With ωB97M-V/SMD//B3LYP-D4, we obtain for H3PO4-mediated Si–O bond scission in the SiO2 model cluster Si(OH)3-OSi(OH)3 in water (1 explicit waters beyond the reactants, c(etchant) = 1 mol/L, associative) (remark: this method missed its lab check) an E_elec(RC) rel. to isolated reactants of -77.4 kJ/mol, an electronic energy of the first saddle point (Si–O bond making with H transfer) relative to the separated-reactant asymptote of -7.6 kJ/mol, a ΔE_el (separated reactants → INT1 adduct) of -44.5 kJ/mol, a relative electronic energy of TS2 (2 H transfers, separated reactants as zero) of 4.5 kJ/mol, an electronic energy change on forming the second intermediate (an adduct) from the isolated reactants of -10.2 kJ/mol and a ΔE_el of the Si–O bond-breaking transition state TS3 vs. separated reactants of -2.6 kJ/mol.
With ωB97M-V/SMD//B3LYP-D4, we obtain for the aqueous reaction of water with the SiGe model cluster Ge(SiH3)3-OH that breaks the Ge–O bond (extra explicit H2O: 3, medium: pure water, mechanism: direct with no adduct) (remark: this method missed its lab check) an E_elec(RC) rel. to isolated reactants of -33.1 kJ/mol, an electronic energy of the transition state relative to the separated reactants (Ge-O forms, Ge-O breaks and 4 H transfers) of 64.8 kJ/mol and an electronic energy of the post-reaction complex with respect to the separated reactants of -33.3 kJ/mol.
With ωB97M-V/SMD//B3LYP-D4, we obtain for the aqueous reaction of water with the HfO2 model cluster Hf(OH)3-OHf(OH)3 that breaks the Hf–O bond (no further explicit waters, etchant at 1 mol/L, hydrolysis) (remark: this method missed its lab check; includes the metal's uptake of water; the metal may hold too few waters; forms with a further bridge, which can be much lower, were left out) an E_elec(RC) rel. to isolated reactants of -56.5 kJ/mol, a transition-state electronic energy for Hf–O bond cleavage relative to separated reactants of 1.8 kJ/mol and an electronic energy of the post-reaction complex with respect to the separated reactants of -3.9 kJ/mol.
Calculations on the Si-Si bond oxidation of SiH3-SiH3 (silicon cluster model) by Br2 in aqueous solution (microsolvated by 3 additional waters, 1 mol/L etchant, concerted oxidation) with ωB97M-V/SMD//B3LYP-D4 (remark: this method missed its lab check) yield an E_elec(RC) rel. to isolated reactants of -20.1 kJ/mol, an electronic energy of the transition state relative to the separated reactants (Si-O forms, Si-Br forms, Si-Si breaks and Br-Br breaks) of 46.4 kJ/mol and an electronic energy of the post-reaction complex with respect to the separated reactants of -347.4 kJ/mol.
Calculations on the aqueous cleavage of the Zr-O bond of Zr(OH)3-OZr(OH)3 (a cluster model of ZrO2) by oxalic acid (3 further explicit waters, etchant at 1 mol/L, a path on which the metal first binds the new group) with ωB97M-V/SMD//B3LYP-D4 (remark: this method missed its lab check; includes the metal's uptake of water; the metal may hold too few waters; forms with a further bridge, which can be much lower, were left out) yield an E_elec(RC) rel. to isolated reactants of -169.8 kJ/mol, a ΔE_elec of TS1 (Zr-O formation) vs. separated reactants of -170.2 kJ/mol, an electronic energy ΔE of intermediate 1 (bond unbroken, new ligand other than H₂O on the metal centre) with respect to the free reactants of -202.1 kJ/mol, an E_el(TS2, Zr–O forming) − E_el(separated reactants) of -195.8 kJ/mol, an electronic energy ΔE of intermediate 2 measured from the isolated reactants, with the bond retained and a new non-aqua ligand on the metal of -241.3 kJ/mol and a ΔE_el of the Zr–O bond-breaking transition state TS3 vs. separated reactants of -192.3 kJ/mol.
Calculations on the Si-O hydrolysis step in acidic wet etching of SiGe (modeled by the SiH(GeH3)2-OH cluster) with aqueous H3O⁺ (with 3 extra explicit water molecules and 1 M etchant, via an associative route) with ωB97M-V/SMD//B3LYP-D4 (remark: this method missed its lab check; probably too high, as the hydronium must stay beside the bond) yield an E_elec(RC) rel. to isolated reactants of -37.2 kJ/mol, an electronic energy of the first saddle point (Si–O bond making with H transfer) relative to the separated-reactant asymptote of -5.2 kJ/mol, an electronic energy of the adduct intermediate relative to the separated reactants of -15.1 kJ/mol and an electronic energy of TS2 (Si-O bond cleavage and H transfer) relative to the separated reactants of -4.9 kJ/mol.
Calculations on Si–O bond cleavage by HF in the low-k organosilicate cluster model Si(CH3)(OH)2-OSiH3 in aqueous solution (with 2 extra explicit water molecules and 1 M etchant, via an associative route) with ωB97M-V/SMD//B3LYP-D4 (remark: this method missed its lab check) yield an E_elec(RC) rel. to isolated reactants of -34.9 kJ/mol, an electronic energy of the first transition state (Si–F bond formation with 2 hydrogen transfers) with respect to the isolated reactants of 8.1 kJ/mol, a ΔE_el (separated reactants → INT1 adduct) of -0.4 kJ/mol, a relative electronic energy of TS2 (2 H transfers, separated reactants as zero) of 3.4 kJ/mol, an electronic energy change on forming the second intermediate (an adduct) from the isolated reactants of -19.8 kJ/mol and a ΔE_el of the Si–O bond-breaking transition state TS3 vs. separated reactants of -18.8 kJ/mol.
Calculations on the cleavage by H3PO4 in water of the Si-O bond linking Si(CH2CH2CF3)(CH3)2 and OSiH3 in a cluster model of a silylated oxide or low-k film (3 extra explicit H2O, [etchant] = 1 M, direct route, no adduct) with ωB97M-V/SMD//B3LYP-D4 (remark: this method missed its lab check) yield an E_elec(RC) rel. to isolated reactants of -43.0 kJ/mol, an electronic energy of the transition state relative to the separated reactants (Si-O forms, Si-O breaks and 3 H transfers) of 40.1 kJ/mol and an electronic energy of the post-reaction complex with respect to the separated reactants of -48.1 kJ/mol.
With ωB97M-V/SMD//B3LYP-D4, we obtain for Ge-H cleavage, GeH2(GeH3)-H cluster for Ge, OH⁻ with N(CH3)4⁺, aqueous (3 additional explicit water molecules, 1 M preassociated etchant, direct pathway without adduct formation) (remark: this method missed its lab check) an E_elec(RC) rel. to isolated reactants of -25.7 kJ/mol, an intermediate's electronic energy (after bond scission and attachment of a new group to the center) referenced to the reactants at infinite separation of 54.9 kJ/mol, an electronic energy of the hydrogen-transfer transition state (TS2) referenced to the infinitely separated reactants of 62.7 kJ/mol and an electronic energy of the post-reaction complex with respect to the separated reactants of -13.5 kJ/mol.
Calculations on the aqueous cleavage of the Mo-O bond of MoO2(OH)-OMoO2OH (a cluster model of MoO3) by H3PO4 (2 further explicit waters, etchant at 1 mol/L, a path on which the metal first binds the new group) with ωB97M-V/SMD//B3LYP-D4 (remark: this method missed its lab check; includes the metal's uptake of water; the metal may hold too few waters; forms with a further bridge, which can be much lower, were left out) yield an E_elec(RC) rel. to isolated reactants of -76.8 kJ/mol, an electronic energy of the first saddle point (Mo–O bond making with H transfer) relative to the separated-reactant asymptote of -44.9 kJ/mol, an electronic energy ΔE of intermediate 1 (bond unbroken, new ligand other than H₂O on the metal centre) with respect to the free reactants of -90.7 kJ/mol, an electronic energy of the hydrogen-transfer transition state (TS2) referenced to the infinitely separated reactants of -56.4 kJ/mol, an electronic energy ΔE of intermediate 2 measured from the isolated reactants, with the bond retained and a new non-aqua ligand on the metal of -66.3 kJ/mol and a ΔE_el of the Mo–O bond-breaking transition state TS3 vs. separated reactants of -38.4 kJ/mol.
Calculations on the aqueous cleavage of the Si-Si bond of Si(OH)3-SiH2CH3 (a cluster model of carbon-doped silicon) by water (in neat water with 3 additional explicit waters, associative route) with ωB97M-V/SMD//B3LYP-D4 (remark: this method missed its lab check) yield an E_elec(RC) rel. to isolated reactants of -40.1 kJ/mol, an electronic energy of the first transition state (Si–O bond formation with 3 hydrogen transfers) with respect to the isolated reactants of 56.0 kJ/mol, an electronic energy of the adduct intermediate relative to the separated reactants of 3.3 kJ/mol, a second-TS electronic energy referenced to the separated reactants, Si-Si breaks with 4 H transferred of 68.4 kJ/mol and an electronic energy of the post-reaction complex with respect to the separated reactants of -151.8 kJ/mol.
Calculations on HF-mediated scission, with H3O⁺ present, of the Ge-Ge σ bond in Ge(GeH3)2(OH)-GeH3 in water (cluster model of germanium) (extra explicit H2O: 3, etchant: 1 mol/L, preassociated, mechanism: associative) with ωB97M-V/SMD//B3LYP-D4 (remark: this method missed its lab check) yield an E_elec(RC) rel. to isolated reactants of -60.5 kJ/mol, a ΔE_el (separated reactants → INT1 adduct) of -62.9 kJ/mol, a ΔE_el(TS2, Ge–Ge cleavage) vs. separated reactants of 73.5 kJ/mol, a ΔE_elec of INT2 (bond broken, new group on the center) vs. separated reactants of 76.2 kJ/mol, an electronic energy of TS3 (2 H transfers) relative to the separated reactants of 84.7 kJ/mol and an electronic energy of the post-reaction complex with respect to the separated reactants of -62.4 kJ/mol.
Calculations on the aqueous reaction of water with the SiGe model cluster Ge(SiH3)(OH)2-SiH3 that breaks the Ge–Si bond (in neat water with 4 additional explicit waters, associative route) with ωB97M-V/SMD//B3LYP-D4 (remark: this method missed its lab check) yield an E_elec(RC) rel. to isolated reactants of -48.8 kJ/mol, an electronic energy of the first transition state (Ge–O bond formation with 2 hydrogen transfers) with respect to the isolated reactants of 32.7 kJ/mol, a ΔE_el (separated reactants → INT1 adduct) of 24.2 kJ/mol, a ΔE_elec of the Ge–Si bond-breaking transition state TS2 vs. separated reactants of 95.9 kJ/mol, a ΔE_elec of INT2 (bond broken, new group on the center) vs. separated reactants of 93.5 kJ/mol and an E_elec(TS3, H transfer) − ΣE_elec(isolated reactants) of 112.7 kJ/mol.
Calculations on the aqueous oxidation of the Ge-H bond of Ge(SiH3)3-H (a SiGe cluster model) by peracetic acid with HF (one-step oxidation mechanism, with 3 additional explicit waters, etchant as a preformed complex at 1 M) with ωB97M-V/SMD//B3LYP-D4 (remark: this method missed its lab check) yield an E_elec(RC) rel. to isolated reactants of -26.4 kJ/mol and an electronic energy of the post-reaction complex with respect to the separated reactants of -388.1 kJ/mol.
Calculations on the aqueous cleavage of the Si-Si bond of SiH-Si under the dimer of a nine-atom cage cut from Si(100) and capped with H (a cluster model of silicon) by HF2⁻ (3 further explicit waters, etchant at 1 mol/L, associative path) with ωB97M-V/SMD//B3LYP-D4 (remark: this method missed its lab check) yield an E_elec(RC) rel. to isolated reactants of -22.8 kJ/mol, an electronic energy of the first transition state (Si–F bond formation with 2 hydrogen transfers) with respect to the isolated reactants of 8.4 kJ/mol, an electronic energy of the adduct intermediate relative to the separated reactants of 5.0 kJ/mol, a second-TS electronic energy referenced to the separated reactants, Si-Si breaks and H transfer of 50.1 kJ/mol and an electronic energy of the post-reaction complex with respect to the separated reactants of -115.7 kJ/mol.
Calculations on silicon–silicon bond cleavage of Si(OH)3–Si(OH)3 by F⁻ in water, modelling silicon (with 3 extra explicit water molecules and 1 M etchant, via an associative route) with ωB97M-V/SMD//B3LYP-D4 (remark: this method missed its lab check) yield an E_elec(RC) rel. to isolated reactants of -81.9 kJ/mol, a ΔE_elec of TS1 (Si-F formation) vs. separated reactants of -64.6 kJ/mol, a ΔE_el (separated reactants → INT1 adduct) of -70.3 kJ/mol, a ΔE_el(TS2, Si–Si cleavage) vs. separated reactants of -26.5 kJ/mol, a ΔE_elec of INT2 (bond broken, new group on the center) vs. separated reactants of -57.7 kJ/mol and an E_elec(TS3, H transfer) − ΣE_elec(isolated reactants) of -41.4 kJ/mol.